formula  space group  functional  remark  result
Mn4P6ON12  I-43m  r²SCAN  -  mean Mn spin magnetic moment including the spin polarization it induces 5 Bohr magnetons
Ca2MgMn2O8·2H2O  P-1  r2SCAN+U  -  mean Mn spin magnetic moment including the spin polarization it induces 2 Bohr magnetons
double perovskite Sr2HoRuO6  -  r²SCAN  -  mean Ru spin magnetic moment including the spin polarization it induces 2.91 Bohr magnetons
ordered Rb0.5Li0.5GdS2  Cmcm  r²SCAN  -  mean Gd spin magnetic moment including the spin polarization it induces 7 Bohr magnetons
BaSr2RuO5  Immm  r²SCAN  -  mean Ru spin magnetic moment including the spin polarization it induces 1.97 Bohr magnetons
CrBe2 Laves phase  -  r²SCAN  With all its spins parallel, the crystal lies 369 meV per spin above this order in r2SCAN, which is far less than in the model. So its spins don't follow the model, and none of these values can be relied on; may be wrong, to judge by measurements  mean Cr spin magnetic moment including the spin polarization it induces 2.55 Bohr magnetons
CsCo2Se3  Cmcm  r²SCAN  -  mean Co spin magnetic moment including the spin polarization it induces 2.8 Bohr magnetons
Ta4FePt  P4/mcc  r²SCAN  -  mean Fe spin magnetic moment including the spin polarization it induces 0.76 Bohr magnetons
KRaGdWO6  F-43m  r²SCAN  -  mean Gd spin magnetic moment including the spin polarization it induces 7 Bohr magnetons
K2ReI2Cl4  I4/mmm  r2SCAN+rVV10  -  mean Re spin magnetic moment including the spin polarization it induces 3 Bohr magnetons
FeNi5Al6  Cmmm  r²SCAN  -  mean Fe spin magnetic moment including the spin polarization it induces 1.71 Bohr magnetons
CaGdCuSe2S  Cmcm  r²SCAN  -  mean Gd spin magnetic moment including the spin polarization it induces 7 Bohr magnetons
LaCrWO6  P-31c  r2SCAN+U  -  mean Cr spin magnetic moment including the spin polarization it induces 3 Bohr magnetons
Gd2Ti2O7  C2/m  r²SCAN  -  mean Gd spin magnetic moment including the spin polarization it induces 7 Bohr magnetons
V2FeNi  P4/mmm  r²SCAN  -  mean V spin magnetic moment including the spin polarization it induces 2.02 Bohr magnetons; mean Fe spin magnetic moment including the spin polarization it induces 2.23 Bohr magnetons
CaFeSnF6  P42nm  r2SCAN+U  -  mean Fe spin magnetic moment including the spin polarization it induces 4 Bohr magnetons
Ba4FeRuO8  Cmmm  r2SCAN+U  -  mean Fe spin magnetic moment including the spin polarization it induces 5 Bohr magnetons; mean Ru spin magnetic moment including the spin polarization it induces 3 Bohr magnetons
FeTi2O5  Cmcm  r2SCAN+U  -  mean Fe spin magnetic moment including the spin polarization it induces 4 Bohr magnetons
NiSnO3  R3c  r2SCAN+U  -  mean Ni spin magnetic moment including the spin polarization it induces 2 Bohr magnetons
Ba2Ag(PO4)2  C2/m  r²SCAN  -  mean Ag spin magnetic moment including the spin polarization it induces 1 Bohr magnetons
HfTi2Te4  C2/m  r²SCAN  -  mean Ti spin magnetic moment including the spin polarization it induces 0.89 Bohr magnetons
MnInO3  P-1  r2SCAN+U  -  mean Mn spin magnetic moment including the spin polarization it induces 4 Bohr magnetons
Sr2TaMoO6  Fm-3m  r²SCAN  -  mean Mo spin magnetic moment including the spin polarization it induces 2.78 Bohr magnetons
CaVP2O7  P-1  r2SCAN+U  -  mean V spin magnetic moment including the spin polarization it induces 3 Bohr magnetons
GaCrSbO6  P42nm  r2SCAN+U  -  mean Cr spin magnetic moment including the spin polarization it induces 2 Bohr magnetons
Na6AgBr8  Fm-3m  r²SCAN  -  mean Ag spin magnetic moment including the spin polarization it induces 1 Bohr magnetons
KNaRhF6  P312  r²SCAN  -  mean Rh spin magnetic moment including the spin polarization it induces 1 Bohr magnetons
CoCrF5  Immm  r2SCAN+U  -  mean Co spin magnetic moment including the spin polarization it induces 3 Bohr magnetons; mean Cr spin magnetic moment including the spin polarization it induces 3 Bohr magnetons
Mg6ZnCoO8  P4/mmm  r²SCAN  -  mean Co spin magnetic moment including the spin polarization it induces 2.9 Bohr magnetons
AgMnTeO6  P-31c  r²SCAN  -  mean Mn spin magnetic moment including the spin polarization it induces 1.99 Bohr magnetons
Na2WF7  C2/c  r2SCAN+U  -  mean W spin magnetic moment including the spin polarization it induces 1 Bohr magnetons
spinel CuFeCr4S8  -  r²SCAN  -  mean Fe spin magnetic moment including the spin polarization it induces 4.33 Bohr magnetons; mean Cr spin magnetic moment including the spin polarization it induces 2.83 Bohr magnetons